DFT results

According to r2SCAN meta-GGA, La2PtIn8 in P4/mmm has a reflectivity (450 nm) of 61 %, a reflectivity (550 nm) of 68 %, a reflectivity (633 nm) of 68 % and a reflectivity (650 nm) of 67 %.

According to r2SCAN meta-GGA, Ti2NiPtGa2 in P-6m2 has a titanium 3d occupation number per atom of 2.8, an occupied Ti 3d band center relative to the Fermi level of -2.06 eV, a nickel 3d occupation number per atom of 8.8, an occupied Ni 3d band center relative to the Fermi level of -2.15 eV, a platinum 5d occupation number per atom of 8.9 and an occupied Pt 5d band center relative to the Fermi level of -4.27 eV.

According to r2SCAN meta-GGA, the lanthanum iridium carbide LaIrC₂ in Cc has a mean Bader charge on lanthanum atoms of 1.76 e, a mean Bader charge on iridium atoms of -0.23 e and a mean Bader charge on carbon atoms of -0.76 e.

At the r2SCAN meta-GGA level, Fr₂NaSbF₆ in Fm3̄m shows a formation energy from the elements of -2.76 eV per atom.

At the r²SCAN+rVV10 level, C₂₂H₁₆Ag₄N₁₄O₁₂ in P1̄ shows a nitrogen 2p occupation number per atom of 3.5, a barycentre of the filled part of the N 2p band referenced to the valence band edge Ev of -5.35 eV, a hydrogen 1s occupation number per atom of 0.6 and a barycentre of the filled part of the H 1s band referenced to the valence band edge Ev of -7.00 eV.

According to r²SCAN shifted to the HSE06 gap, the lithium bismuth antimonide Li₆BiSb in R3̄m has an ordinary refractive index at 589 nm of 3.75 and a n (E ∥ c, λ = 589 nm) of 3.72.

At the r²SCAN+U level, the potassium chromium oxide KCrO₂ in P6₃/mmc shows a net spin moment of 0.00 μ_B/atom.

At the r2SCAN meta-GGA level, intermetallic Ni₃GaAl₂ in P4/mmm shows a 3d-projected local density of states at the Fermi level per eV per nickel atom of 0.48, a 4s-projected local density of states at the Fermi level per eV per gallium atom of 0.048, a 4p-projected local density of states at the Fermi level per eV per gallium atom of 0.25 and a 3p-projected local density of states at the Fermi level per eV per aluminum atom of 0.23.